AlB₆As₇ (Fmm2, orthorhombic) | GFN1-xTB (tight binding) | min. optical phonon freq. at Γ (imag. as negative): -226.4 cm⁻¹
Mg₃GaAlO₆ (R3m, rhombohedral) | LDA | average electron effective mass: 0.33 m₀